β-Ga2O3 in C2/m, F on O's site next to a vacancy of Ga, on the Ga site with 4 O neighbours at a mean 1.84 Å and the O site with 3 Ga neighbours at a mean 1.91 Å, net spin 3 μB at charge +1 and 2 μB at charge 0, in a metastable form at charge +1 / hybrid DFT (HSE06) (remark: the carrier changes its orbital on the way; from an extrapolated curve; such barriers missed their lab check, and real ones can be far lower) / E_b,n (classical, CC diagram, q = +1 before capture) 0.94 eV / Marcus barrier for electron capture in charge state +1 1.28 eV
hafnium zirconate (HfZrO4) in Pc, La_Zr, net spin moment: 2 μB for charge +1, 1 μB for charge 0 / DD-r2SCAN (remark: the same atoms are lower as another defect; the host also self-traps holes; from an extrapolated curve; such barriers missed their lab check, and real ones can be far lower) / hole capture barrier E_b (classical, CCD, initial charge state q = 0) 0.01 eV / Marcus barrier for hole capture in charge state 0 0.03 eV
4H-carborundum in P63mc, (V_C–O_C) defect complex, h and k C sites, moment 0 μB for q = 0 and 1 μB for q = -1, metastable structure for q = 0 / DFT (r2SCAN) (remark: such barriers missed their lab check, and real ones can be far lower) / E_b,n (classical, CC diagram, q = 0 before capture) 0.04 eV / Marcus barrier for electron capture in charge state 0 0.04 eV
2H-aluminium nitride, Cl_N, net spin moment: 0 μB for charge 0, 1 μB for charge -1 / DD-r2SCAN (remark: such barriers missed their lab check, and real ones can be far lower) / E_b,n (classical, CC diagram, q = 0 before capture) 0.00 eV / Marcus barrier for electron capture in charge state 0 0.00 eV
rutile TiO2 in P42/mnm, Tc on Ti's site, net spin 3 μB at charge 0 and 2 μB at charge -1 / hybrid DFT (HSE06) (remark: depends on the cell's size; from an extrapolated curve; such barriers missed their lab check, and real ones can be far lower) / E_b,n (classical, CC diagram, q = 0 before capture) 0.04 eV / Marcus barrier for electron capture in charge state 0 0.05 eV
indium gallium zinc oxide (InGaZnO4) in P2/m, (F_i–F_i) defect complex, cation-ordered structure, total magnetic moment 0 μB for q = 0 and 1 μB for q = -1, metastable configuration at q = 0 / DD-r2SCAN (remark: a lower electronic state was found; it has rearranged away from the named sites; one charge is never the lowest (negative U); one vibration describes it poorly; such barriers missed their lab check, and real ones can be far lower) / hole capture barrier E_b (classical, CCD, initial charge state q = -1) 0.42 eV